Computed values

When fluorine-doped SnO<sub>2</sub> (P42/mnm) with [F_O] = 5.7×10²⁰ cm⁻³ (1.04% of that sublattice) (periodic array of neutral dopants, at the undoped r2SCAN lattice, no spin-orbit coupling) is calculated with TASK on r²SCAN geometries (remark: not checked against measurements), the Fermi level relative to the conduction band minimum in the rigid-band model of the undoped host with the same number of electrons is 0.827 eV and the density of states at the Fermi energy for a rigid-band model of the pristine host with equal electron density is 1.2e+21 per eV per cm³.

When the reaction Mo(cht)(CO)3 → Mo(cht)(CO)2* + CO (Mo(cht)(CO)3 = tricarbonyl(cycloheptatriene)molybdenum) at a full inhibitor layer of bis(dimethylamino)dimethylsilane (bound by SiMe2(NMe2)2 + H* → SiC4H12N* + C2H7N; 2.1 per nm²) on OH-terminated amorphous SiO<sub>2</sub> (4.1 OH nm⁻²) (1.45 nm² cell) is calculated with ωB97M-V//r²SCAN+rVV10 (remark: not checked against measurements; an unconfirmed saddle; one patch of a glass that a learned potential made; other bonds change too; the slab has a lower form), the transition-state energy relative to the separated reactants is 1.25 eV, the E<sub>a</sub> from the adsorbed state is 2.17 eV and the inhibitor-induced shift in transition-state energy (inhibited minus uninhibited surface, each at its best site) is 0.90 eV.

When the 24 Zn atoms in InGaZnO<sub>4</sub> (amorphous, low density, 4.75 g/cm³) (defect-free, quenched sample 4) is calculated with r²SCAN (remark: not checked against measurements; a learned potential made the glass), the initial-state ΔBE(Zn 1s), avg. of the 22 atoms bonded to 4 O vs. avg. of all Zn is -0.04 eV.

We ran harmonic transition-state theory on rev-vdW-DF2 on the reaction H2* + F* → HF* + H* on Rh(111) (remark: this method missed its lab check on barriers) and found that its log10 of the forward rate constant in s⁻¹ at 200 °C, per site at unit coverages is 10.2, its log10 of the forward rate constant in s⁻¹ at 300 °C, per site at unit coverages is 10.5, its log10 of the forward rate constant in s⁻¹ at 400 °C, per site at unit coverages is 10.7 and its log10 of the reverse rate coefficient in s⁻¹ per surface site at 300 °C, for unit coverages of the reacting species is 6.9.

When the reaction HCl(g) → HCl(surface, split or whole) on pristine AlN(10-10) after adsorption of 4.3 HCl/nm² (0.93 nm² cell) is calculated with (RPA+rSE)@PBEsol//r²SCAN+rVV10 (remark: not checked against measurements), the ΔE<sub>r</sub> averaged over coverage from 0 to this value is -3.37 eV.

When an O atom (of a hydroxyl; neighbours In at 2.18 Å (which has 6 O), In at 2.21 Å (5 O), In at 2.24 Å (6 O); H at 0.988 Å; 0.99 Å from the defect) at interstitial H (charge +1; as a hydroxyl; nearest metals In at 2.5 Å, In at 2.6 Å, In at 2.8 Å, In at 2.9 Å and In at 2.9 Å) in amorphous In-Ga-O with In:Ga = 3:1 is calculated with r²SCAN with half a core hole (remark: such values missed their lab check; a learned potential made the glass), the defect-induced shift of the same atom's O K-edge onset is 2.29 eV and the O K-edge XANES centroid shift (same atom, with defect minus without) is 1.62 eV.

When cleavage through a sheet of interstitial N in the (111) plane of Al (Fm-3m) (3.63 N per nm² or 1 per 4 primitive cells of the plane, neutral cell, cut between atomic planes 2.30 Å apart) is calculated with r²SCAN+rVV10 on r²SCAN geometries (remark: not checked against measurements), the change in relaxed ideal work of fracture per N atom (energy at the new surface minus that in the bulk, negative if embrittling) is -0.44 eV, the relative shift of the relaxed separation work from the pure-crystal value is -11.7 % and the relaxed work of separation W<sub>sep</sub> (both surfaces combined) is 1.946 J/m².

We ran HISS on an Ag<sub>Ga</sub> center in beta-Ga<sub>2</sub>O<sub>3</sub> (C2/m) (on the Ga site with 6 O neighbours at a mean 2.00 Å, net spin 0 μB at charge +2 and 1 μB at charge +1) (remark: a lower electronic state was found; such values missed their lab check) and found that its reorganisation energy λ for q = +2, starting at the q = +1 equilibrium geometry is 1.12 eV, its Huang–Rhys S of the final charge state +2 after a vertical transition at the geometry of charge state +1 is 22, its effective phonon energy at charge +2, +2/+1 configuration coordinate is 44 meV, its reorganisation energy λ for q = +1, starting at the q = +2 equilibrium geometry is 1.13 eV, its Huang–Rhys S of the final charge state +1 after a vertical transition at the geometry of charge state +2 is 28 and its effective phonon energy at charge +1, +2/+1 configuration coordinate is 34 meV.

When B in place of one Co atom 1.9 Å below the ferromagnetic Co(0001) surface is calculated with r²SCAN+rVV10 on rescaled rev-vdW-DF2 geometries (remark: the same calculation in rev-vdW-DF2 missed its lab check on pure metals), the formation energy of substitutional B on the Co site relative to BH<sub>3</sub>(g) − 3/2 H<sub>2</sub>(g) and ferromagnetic Co(s) is 0.09 eV and the segregation energy relative to the equivalent site 4.0 Å below the surface (negative if this site is favored) is 0.13 eV.

We ran scalar-relativistic r²SCAN on an isolated neutral S–Ru atom pair (lowest electronic state found) and found that its relative energy E<sub>rel</sub> of the second-lowest vs. the lowest electronic configuration found at 1.3 Å is 0.21 eV, its relative energy E<sub>rel</sub> of the second-lowest vs. the lowest electronic configuration found at 1.4 Å is 0.33 eV, its relative energy E<sub>rel</sub> of the second-lowest vs. the lowest electronic configuration found at 1.5 Å is 0.22 eV, its relative energy E<sub>rel</sub> of the second-lowest vs. the lowest electronic configuration found at 1.6 Å is 0.11 eV, its relative energy E<sub>rel</sub> of the second-lowest vs. the lowest electronic configuration found at 1.8 Å is 0.53 eV and its relative energy E<sub>rel</sub> of the second-lowest vs. the lowest electronic configuration found at 2 Å is 0.83 eV.

When the Mo(C<sub>6</sub>H<sub>6</sub>)<sub>2</sub>/H<sub>2</sub>O process for Mo, Mo(C<sub>6</sub>H<sub>6</sub>)<sub>2</sub>(g) + 24 H<sub>2</sub>O(g) → Mo(s) + 12 CO<sub>2</sub>(g) + 30 H<sub>2</sub>(g) is calculated with CCSD(T) with measured sublimation enthalpies, the ΔH(298 K) of reaction is 8.51 eV.

We ran r²SCAN on r²SCAN+rVV10 geometries on intact adsorbed AlEt3 on clean Cu(111) surface (coverage 1.14 per nm²) and found that its electron work function (EWF) with adsorbate is 4.26 eV.

We ran r²SCAN ΔSCF on HSE06 geometries on a C atom (bonded to 4 Si at 1.80 to 1.88 Å; 2.6 Å from the defect's centre; 1.5 Å into the 4H-SiC from the interface at the Si face (0001) of 4H-SiC) at a C dangling bond (backed by three Si, a C adatom on the hollow site) (charge -1; 0.4 Å into the amorphous SiO2 from the interface at the Si face (0001) of 4H-SiC) in a stack of SiO2 on the polar faces of 4H-SiC (model 3) (remark: atoms' shifts narrowly missed their lab check; one small model of the interface) and found that its defect-induced shift in the C 1s binding energy of the same atom is -0.72 eV.

When anatase-phase TiO<sub>2</sub> in which tellurium replaces 3 of the titanium atoms in 8 formula units (one quasi-random cell, stress-free, space group P1, the ideal anatase cell's axes a ≤ b, single domain at 0 K and fixed strain) is calculated with r²SCAN+rVV10 with PBEsol's Born charges and ε∞ (remark: this method missed its lab check; the anatase cell is partly reconstructed; the cell is polar, so this may be a frozen ferroelectric's response), the lowest principal static dielectric constant is 20.0, the middle eigenvalue of ε<sub>static</sub> is 26.6 and the max. principal static k-value is 51.6.

When a surface Si atom (bonded to Si and 2 Ge; 0.9 Å below the surface's top heavy atom; one of 2 alike) of bare Si0.5Ge0.5(100), with buckled dimers (p(2×2)) is calculated with r²SCAN+rVV10 (remark: one random arrangement of the alloy), the length of the Si–Si bond is 2.32 Å, the minimum Si–Ge bond length is 2.36 Å and the longest Si-Ge bond distance is 2.45 Å.

We ran r²SCAN on an O atom (bonded to 4 Zn; 2.74 Å from the defect) at an O vacancy holding one H (charge -1; as H on metal; the missing O was bonded to 4 Zn; nearest metals Zn at 1.1 Å, Zn at 1.6 Å, Zn at 2.2 Å, Zn at 3.2 Å and Zn at 3.3 Å) in non-crystalline In–Ga–Zn oxide with [In]:[Ga]:[Zn] = 1:1:4 (remark: not checked against measurements; a learned potential made the glass; metals trap two of the electrons, and in HSE06 such forms are almost never as stable as charge +1; includes a lasting rearrangement of the glass; without the cell's charged background, about 0.2 eV higher per unit of positive charge; with the core hole its sign may differ) and found that its O 1s BE shift (initial state only) vs. mean O BE of the defect-free film is -0.17 eV and its initial-state O 1s core-level shift (CLS) from the same atom's binding energy in the pristine structure is 0.04 eV.

We ran r²SCAN on substitutional Ge on an In site with added H near the amorphous Al<sub>2</sub>O<sub>3</sub>/amorphous In<sub>3</sub>GaZn<sub>2</sub>O<sub>8</sub> interface (2.3 Å into the amorphous In3GaZn2O8 from interface 1) (remark: one site in one model; shallow levels aren't counted) and found that its most stable charge state over the full E<sub>F</sub> range of the a-In<sub>3</sub>GaZn<sub>2</sub>O<sub>8</sub> bandgap is 2 e.

We ran r²SCAN on a •N≡Ga3 center near the interface of SiO<sub>2</sub> on GaN(1-100) (1.0 Å into the GaN from interface 1) (remark: one site in one model; shallow levels aren't counted) and found that its stable charge state q at E<sub>F</sub> = E<sub>V</sub> (GaN) is 0.00 e and its stable charge state for the Fermi level at the GaN conduction band minimum is -1 e.

We ran rev-vdW-DF2 on a cluster of 4 Ta atoms on adsorbate-free Si(100) in the p(2×2) buckled-dimer reconstruction (lowest form found, unreacted with the surface) (remark: the same calculation in r2SCAN+rVV10 missed its lab check; an atom lies within the surface; rests on an intact structure that is metastable against reacting with the surface; the flat form isn't level) and found that its energy required to break up into separate 2- and 2-atom clusters on the surface is 3.00 eV.

When O interstitial in amorphous In-Ga-Zn-O (In:Ga:Zn = 1:3:2) (at a site where it rests at charge 0 as a peroxide ion, with O bonded to Ga at 1.87 Å, Zn at 2.13 Å, In at 2.46 Å, and O bonded to In at 2.18 Å, In at 2.26 Å) is calculated with HISS (remark: a learned potential made the glass; not checked against measurements, and a related check on crystals missed; a single hole may be bound too weakly; one site in one model), the effective U parameter (correlation energy) is -0.91 eV.

We ran r²SCAN+rVV10 on the reaction Si-O + H2O → Si-OH + H-O of one molecule with one Si-O bond in amorphous SiO_x (x = 1.5) in a supercell of composition Si<sub>44</sub>O<sub>66</sub> (at one 1.63 Å bond picked for a low product, with the attacked Si bonded to 4 O, and the leaving O to 2 Si at an angle of 153° to the bond, before the molecule comes) (remark: the glass is a bond-switching model) and found that its QTAIM charge of the attacked Si center is 3.27 e and its QTAIM charge of the leaving O atom is -1.64 e.

When A15 Nb<sub>3</sub>Te (r2SCAN structure) is calculated with PBEsol + Boltzmann transport with a constant relaxation time (remark: the same calculation in r2SCAN missed its lab check on Hall coefficients for a constant mean free path), the ordinary R<sub>H</sub> (295 K, B → 0) is -3.43 ×10⁻¹⁰ m³/C.

When the aqueous cleavage of the Si-H bond of Si(OSiH3)2(SiH3)-H (a cluster model of silicon's native oxide) by F⁻ (3 further explicit waters, etchant at 1 mol/L, associative path) is calculated with ωB97M-V/C-PCM//B3LYP-D4 (remark: this method missed its lab check; the change with temperature is unreliable), the lg(k/s⁻¹) per bond from Eyring theory at 80 °C and c(etchant) = 1 mol/L is 0.3.

When monoclinic (P21/c) Hf0.5Zr0.5O2 with Lu on 12.5% of the cation sites and Ta on 12.5% of the cation sites (stress-free, one quasi-random Hf12Zr12Lu4Ta4O64 cell) is calculated with LDA, the average clamped static dielectric constant is 18.9, the lowest principal static dielectric constant at constant strain is 15.3, the second-largest principal static permittivity at constant strain is 19.7 and the largest principal static ε<sub>r</sub> at constant strain is 21.8.

When (ethylcyclopentadienyl)(pyrrolyl)ruthenium adsorbed on a full inhibitor layer of acetic acid (bound by AcOH + NH2* → C2H3O2* + NH3; 4.3 per nm²) on non-crystalline Si<sub>3</sub>N<sub>4</sub> with 4.3 surface NH<sub>2</sub> and 4.3 surface NH per square nanometer (1.16 nm² cell) is calculated with transition-state theory on ωB97M-V//r²SCAN+rVV10 (remark: not checked against measurements; one patch of a glass that a learned potential made; the slab has a lower form; with estimated vibrations), the Arrhenius activation energy for molecular desorption (250 °C) is 0.87 eV, the common logarithm of k<sub>des</sub> in s⁻¹ for the molecularly adsorbed species leaving intact at 150 °C is 7.6, the common logarithm of k<sub>des</sub> in s⁻¹ for the molecularly adsorbed species leaving intact at 250 °C is 9.6 and the common logarithm of k<sub>des</sub> in s⁻¹ for the molecularly adsorbed species leaving intact at 350 °C is 10.9.

We ran PW6B95-D3(BJ)//ωB97X-D3(BJ) on the reactant complex of the gas-phase oxidative addition Rh(C2H4)Cp + SiH2Cl2 → RhH(SiHCl2)(C2H4)Cp (singlet) (remark: not checked against measurements) and found that its relative enthalpy ΔH at 298 K (isolated reactants taken as zero) is -67.4 kJ mol⁻¹.

When one HCl molecule in methylated silica glass (SiCOH) with equal numbers of methyl groups and Si atoms (simulation cell Si<sub>22</sub>C<sub>22</sub>O<sub>33</sub>H<sub>66</sub>) (at one cell's lowest site, centred 2.69 Å from the nearest atom of the undisturbed glass, closest contact H to O 1.84 Å, at rest) is calculated with r²SCAN+rVV10 (remark: the glass is a bond-switching model), the largest harmonic wavenumber of the guest species with the host immobilized is 2580 cm^-1, the 2nd highest harmonic frequency of the guest (host atoms fixed) is 530 cm^-1, the ω<sub>harm</sub> of the guest (3rd highest mode, fixed host) is 440 cm^-1, the ω<sub>harm</sub> of the guest (4th highest mode, fixed host) is 120 cm^-1, the ω<sub>harm</sub> of the guest (5th highest mode, fixed host) is 90 cm^-1 and the ω<sub>harm</sub> of the guest (6th highest mode, fixed host) is 70 cm^-1.

We ran rev-vdW-DF2//r²SCAN+rVV10 on the reaction NH2* + aniline → NHPh* + NH3 (surface group's replacement) on amorphous Si2N2O with 1.7 NH2, 3.4 OH and 3.4 NH per nm² (1.18 nm² cell) (remark: not checked against measurements; its edge-sharing tetrahedra may be unusually reactive; one patch of a glass that a learned potential made) and found that its E(separated products) − E(separated reactants) is -0.20 eV, its energy of reaction with all products still adsorbed, relative to the isolated reactants is -0.59 eV and its energy cost of releasing the product molecule from the surface into the gas phase is 0.39 eV.

When the reaction CH3C(CH2)CH3* → CH3C(CH2)CH2* + H* on Al-terminated RuAl(100) precovered with 1.9 tmm per nm² (1.07 nm² cell, tmm: trimethylenemethane) is calculated with optB88-vdW//rev-vdW-DF2 (remark: the same calculation in rev-vdW-DF2 missed its lab check on clean surfaces' barriers), the reaction barrier measured from the adsorbed reactant is 1.00 eV, the reverse activation energy relative to the separately adsorbed products is 1.36 eV and the change in apparent activation energy relative to the clean surface, both measured from the gas phase is -0.01 eV.

We ran rev-vdW-DF2 on a cluster of 5 Ir atoms on a WS<sub>2</sub> monolayer (unreacted with the surface) (remark: the same calculation in r2SCAN+rVV10 missed its lab check) and found that its energy of the heaped or upright form less the flat-lying form is -1.35 eV.

When the reaction Ru* + 2 HCl(g) + CO(g) → RuCl2(CO)(g) + H2(g) at the added Ru atom (originally bonded to 3 Ru) on Ru(0001) carrying one adatom (1.57 nm² cell) is calculated with rev-vdW-DF2//r²SCAN+rVV10 (remark: not checked against measurements; another spin state is close in energy; its electronic state is in doubt), the ΔE<sub>rxn</sub> per atom removed (overall reaction) is -0.24 eV.

We ran CCSD(T)//ωB97X-D3(BJ) on the gas-phase dissociation SeMeCl → SeCl + CH3 (remark: not checked against measurements) and found that its bond cleavage energy at 0 K is 2.59 eV.